compound; space group; case; theory; remark; result
TaNbV2Se6; R3, no. 146; -; v2-sregTM; -; "density of states within about 0.2 eV of the Fermi level 0.685 states/eV per atom; spin polarisation near the Fermi level 6.50 %; largest spin moment on one atom 1.785 μB"
Ta5C3Sb2; R-3m, no. 166; -; vdW-DF3-opt1; -; density of states within about 0.2 eV of the Fermi level 0.529 states/eV per atom
Y4CoNi3Sn2; Cm, no. 8; -; EV93; -; density of states within about 0.2 eV of the Fermi level 0.693 states/eV per atom
Ba2RhPdSn4; Amm2; +1.5% biaxial strain in the (100) plane; vdW-DF-C09; doubtful: the k-mesh, or the interpolation on it, may be too coarse; density of states within about 0.2 eV of the Fermi level 0.470 states/eV per atom